Calculations on the (001) surface of Gd3RuO7 [Cmcm] (ending in half a plane of O over half a plane of GdRu, half a plane of O and Gd2O3) with r2SCAN yield an E_surf of 1.32 J m-2. Calculations on As on Si's site next to interstitial O in zinc-blende SiGe [F-43m] (an ordered alloy) with HSE06 (remark: As_Si–O_i(+1) can rearrange into a lower defect) yield a binding energy E_b (As_Si• + Oᵢ× → (As_Si-Oᵢ)•, positive means attraction) of 0.09 eV. Calculations on an interstitial fluorine atom adjacent to niobium on the zirconium site in monoclinic ZrO₂ with HSE06 (remark: Nb_Zr–F_i can rearrange into a lower defect; F_i can rearrange into a lower defect) yield a binding energy E_b (Nb_Zr• + Fᵢ′ → (Nb_Zr-Fᵢ)×, positive means attraction) of 0.28 eV, a binding energy E_b (Nb_Zr× + Fᵢ′ → (Nb_Zr-Fᵢ)′, positive means attraction) of 0.10 eV and a binding energy E_b (Nb_Zr′ + Fᵢ′ → (Nb_Zr-Fᵢ)′′, positive means attraction) of -0.01 eV. Calculations on a gallium monovacancy adjacent to aluminum on the zinc site in monoclinic InGaZnO₄ [P2/m] (alloy in an ordered configuration) with HSE06 (remark: Al_Zn–v_Ga can rearrange into a lower defect; the host may rearrange around v_Ga(0); v_Ga can rearrange into a lower defect) yield a binding energy E_b (neutral pair from neutral constituents, positive means attraction) of 2.10 eV. Calculations on C on N's site next to Ti on Al's site in wurtzite AlN [P63mc] with PBE0 yield a (0/+) thermodynamic transition level above the valence band edge of 1.05 eV and a (−/0) thermodynamic transition level above the valence band edge of 5.08 eV. Calculations on the random-alloy phase of Ca₄Ir₀.₂₅Pt₀.₇₅O₆ [R3̄c] with r2SCAN yield a ΔH_f of -2.58 eV atom⁻¹. With r2SCAN, we obtain for monoclinic Ge(TeO₃)₂(001) surface [P2₁/c] (terminated by a half-occupied layer of O over a half-occupied layer of Ge, a half-occupied layer of O and O, from the bulk band edges) an electron affinity χ of 3.44 eV. Calculations on neodymium on the calcium site in orthorhombic Ba₂CaF₆ [Immm] (in the growth regime where the defect forms most readily) with r²SCAN with HSE06 band edges (remark: further charges may be stable) yield a formation energy (charge +1, Fermi level at VBM) of -7.16 eV, a formation energy (charge 0, Fermi level at VBM) of 0.52 eV and a formation energy (charge -1, Fermi level at VBM) of 8.87 eV. Calculations on a (001) slab of anhydrite (CaSO₄) [Cmcm] (terminated by O over CaSO₂, from the bulk band edges) with r2SCAN yield an ionization potential (IP) of 7.74 eV. With r²SCAN+rVV10, we obtain for hexagonal ZnTe(101̄2) surface [P6₄22] (terminated by ZnTe over ZnTe and ZnTe) an E_surf of 0.39 J m-2. When ZnTe (F-43m) is measured, the surface energy is 0.56 J/m² ((110) face, fracture energy, fracture experiments). Calculations on tetragonal RuZn₃(101) surface [I4/mmm] (terminated by Zn over Zn, Zn and Ru and, on the other side, terminated by Zn over Zn and Ru) with r2SCAN yield an average surface energy of 1.76 J m-2 and a mean tensile surface stress averaged over in-plane directions of 1.8 N/m. Calculations on phosphorus on the nitrogen site in sinoite (Si₂ON₂) with r²SCAN with HSE06 band edges (remark: further charges may be stable) yield a (0/+) thermodynamic transition level above the valence band edge of 0.92 eV, a (0/+) thermodynamic transition level below the conduction band edge of 5.69 eV, a (2−/0) thermodynamic transition level above the valence band edge of 5.79 eV and a (2−/0) thermodynamic transition level below the conduction band edge of 0.82 eV.